DFT results

- CoTl3 [P42/mnm, No. 136]: SevenNet-l3i5 (machine-learned potential) volume per atom 24.5 A^3/atom
- InGa5Al2Se8 [P3m1], -1.5% biaxial strain in the (0001) plane: PBE+D3(BJ) hole effective mass (harmonic mean over directions) 0.333 mₑ, strain energy per atom 4.014 meV/atom, average in-plane stress (σxx + σyy)/2 (tensile > 0) -1.697 GPa
- NiAgCu2In2 [P-6m2]: SevenNet-0 (machine-learned potential) volume per atom 16.2 A^3/atom
- Hf2Nb [P-3m1]: DFT (r2SCAN) (remark: doubtful: it includes the strain energy of another functional's geometry) ΔEf 0.16 eV atom⁻¹